Relaxed structures from a DFT study of CF2 adsorbed on bare 4H-SiC(11-20)

They can include metastable forms and reference structures, such as a clean host or a free molecule. Learned potentials proposed many of the starting structures, and made any amorphous part.

A slab (C57F2Si56), relaxed in r2SCAN+rVV10 with the first 48 atoms held:
115
Lattice="10.6518 0 0 0 10.0683 0 0 0 26" pbc="T T F"
C 5.322 3.176 5
C 10.648 3.176 5
C 0.009 8.21 5
C 5.334 8.21 5
C 3.58 0.685 5.093
C 8.906 0.686 5.093
C 1.751 5.72 5.093
C 7.077 5.72 5.093
Si 0.177 4.915 5.233
Si 5.503 4.915 5.233
Si 5.154 9.95 5.233
Si 10.48 9.95 5.233
Si 3.742 2.418 5.278
Si 9.068 2.418 5.278
Si 1.589 7.452 5.278
Si 6.915 7.453 5.278
Si 2.654 0.008 6.533
Si 7.98 0.009 6.532
C 0.896 0.635 6.545
C 6.222 0.635 6.545
Si 0.884 2.519 6.497
Si 6.21 2.519 6.497
Si 2.677 5.043 6.533
Si 8.003 5.043 6.533
C 4.435 5.669 6.545
C 9.761 5.669 6.545
Si 4.447 7.553 6.497
Si 9.773 7.553 6.497
C 2.646 3.164 6.559
C 7.971 3.164 6.558
C 2.685 8.198 6.559
C 8.011 8.198 6.559
C 3.536 0.614 8.109
C 8.862 0.615 8.109
Si 3.553 2.506 8.117
Si 8.879 2.507 8.117
C 0.009 3.133 8.095
C 5.335 3.133 8.095
Si 0.018 5.021 8.114
Si 5.344 5.021 8.114
C 1.795 5.648 8.109
C 7.121 5.649 8.109
Si 1.778 7.54 8.117
Si 7.104 7.542 8.118
C 5.322 8.167 8.096
C 10.648 8.167 8.095
Si 5.313 10.055 8.114
Si 10.639 10.055 8.114
C 6.208 0.617 9.648
Si 6.206 2.512 9.648
C 2.657 3.141 9.647
C 7.985 3.143 9.647
Si 2.671 5.026 9.64
Si 7.995 5.031 9.645
C 4.445 5.649 9.641
C 9.776 5.648 9.636
Si 4.452 7.543 9.64
Si 9.766 7.542 9.626
C 2.675 8.179 9.637
C 7.994 8.177 9.649
Si 2.662 10.066 9.646
Si 7.986 10.064 9.649
C 0.884 0.619 9.657
Si 0.88 2.514 9.656
Si 1.786 7.53 11.149
Si 10.627 0.008 11.189
C 3.527 0.616 11.185
C 8.856 0.618 11.193
Si 3.543 2.504 11.18
Si 8.871 2.511 11.184
C 0.007 3.122 11.216
C 5.327 3.128 11.196
Si 0.017 5.01 11.174
Si 5.347 5.018 11.174
C 1.798 5.642 11.176
C 7.117 5.649 11.173
Si 7.097 7.542 11.19
C 0.016 8.189 11.173
C 5.318 8.169 11.185
Si 5.311 10.055 11.183
Si 9.71 7.511 12.617
C 2.63 3.14 12.75
C 7.962 3.16 12.732
Si 2.694 5.014 12.742
C 4.446 5.66 12.738
C 9.757 5.671 12.67
C 2.691 8.222 12.687
C 7.998 8.191 12.737
Si 2.656 0.03 12.77
C 0.867 0.603 12.82
C 6.214 0.627 12.757
Si 6.203 2.513 12.799
Si 7.99 5.049 12.759
Si 4.479 7.546 12.787
Si 7.97 10.065 12.764
Si 0.837 2.567 12.878
Si 3.748 2.411 14.028
Si 1.745 7.398 13.974
Si 9.051 2.468 14.053
Si 5.538 4.92 14.055
Si 5.146 9.915 14.069
Si 10.44 9.949 14.141
C 3.577 0.676 14.214
C 8.898 0.707 14.22
Si 0.042 5.141 14.222
C 1.78 5.691 14.159
C 7.103 5.713 14.207
Si 7.026 7.516 14.245
C 5.322 3.176 14.288
C 10.583 3.313 14.347
C 10.642 8.06 14.336
C 5.339 8.184 14.259
C 10.283 6.931 15.189
F 7.822 8.09 15.526
F 10.116 7.121 16.459

A slab (C57F2Si56), relaxed in r2SCAN+rVV10 with the first 48 atoms held:
115
Lattice="10.6518 0 0 0 10.0683 0 0 0 26" pbc="T T F"
C 5.322 3.176 5
C 10.648 3.176 5
C 0.009 8.21 5
C 5.334 8.21 5
C 3.58 0.685 5.093
C 8.906 0.686 5.093
C 1.751 5.72 5.093
C 7.077 5.72 5.093
Si 0.177 4.915 5.233
Si 5.503 4.915 5.233
Si 5.154 9.95 5.233
Si 10.48 9.95 5.233
Si 3.742 2.418 5.278
Si 9.068 2.418 5.278
Si 1.589 7.452 5.278
Si 6.915 7.453 5.278
Si 2.654 0.008 6.533
Si 7.98 0.009 6.532
C 0.896 0.635 6.545
C 6.222 0.635 6.545
Si 0.884 2.519 6.497
Si 6.21 2.519 6.497
Si 2.677 5.043 6.533
Si 8.003 5.043 6.533
C 4.435 5.669 6.545
C 9.761 5.669 6.545
Si 4.447 7.553 6.497
Si 9.773 7.553 6.497
C 2.646 3.164 6.559
C 7.971 3.164 6.558
C 2.685 8.198 6.559
C 8.011 8.198 6.559
C 3.536 0.614 8.109
C 8.862 0.615 8.109
Si 3.553 2.506 8.117
Si 8.879 2.507 8.117
C 0.009 3.133 8.095
C 5.335 3.133 8.095
Si 0.018 5.021 8.114
Si 5.344 5.021 8.114
C 1.795 5.648 8.109
C 7.121 5.649 8.109
Si 1.778 7.54 8.117
Si 7.104 7.542 8.118
C 5.322 8.167 8.096
C 10.648 8.167 8.095
Si 5.313 10.055 8.114
Si 10.639 10.055 8.114
C 0.888 0.615 9.648
Si 0.884 2.512 9.645
Si 6.204 2.508 9.646
C 2.657 3.141 9.644
C 7.984 3.143 9.644
Si 2.67 5.028 9.643
Si 7.994 5.031 9.641
C 4.445 5.652 9.641
C 9.771 5.651 9.644
Si 4.451 7.548 9.645
Si 9.774 7.545 9.644
C 2.671 8.176 9.643
Si 2.669 10.062 9.648
Si 7.981 10.066 9.641
C 6.207 0.615 9.65
C 8 8.18 9.651
C 3.533 0.611 11.183
C 8.874 0.622 11.186
Si 3.546 2.5 11.178
Si 8.874 2.518 11.172
C 0.003 3.13 11.195
C 5.326 3.13 11.188
Si 0.021 5.019 11.171
Si 5.338 5.018 11.172
C 1.795 5.643 11.179
C 7.119 5.653 11.173
Si 1.785 7.536 11.172
Si 7.096 7.546 11.176
C 5.323 8.172 11.187
C 10.65 8.164 11.199
Si 10.642 10.047 11.17
Si 5.318 10.06 11.208
Si 7.939 0.013 12.685
C 2.635 3.146 12.731
C 7.944 3.164 12.704
Si 2.691 5.021 12.747
Si 7.989 5.055 12.745
C 4.436 5.669 12.728
C 9.76 5.665 12.738
C 2.69 8.196 12.72
Si 2.687 0.01 12.778
C 0.884 0.632 12.756
C 6.208 0.625 12.767
Si 0.871 2.526 12.797
Si 6.18 2.507 12.794
Si 9.77 7.538 12.788
Si 4.46 7.557 12.79
C 8.015 8.207 12.763
Si 3.724 2.398 14.038
Si 5.496 4.916 14.049
Si 1.65 7.418 14.012
Si 6.877 7.44 14.035
Si 10.581 9.835 14.039
Si 8.96 2.631 14.112
Si 0.191 4.932 14.052
C 8.96 0.604 14.219
C 3.6 0.667 14.195
C 1.78 5.693 14.195
C 7.086 5.702 14.197
C 5.298 3.188 14.27
C 10.628 3.2 14.271
C 0.045 8.131 14.31
C 5.308 8.192 14.271
Si 5.261 9.997 14.314
C 8.55 1.327 15.318
F 6.097 0.426 15.599
F 8.819 1.032 16.56
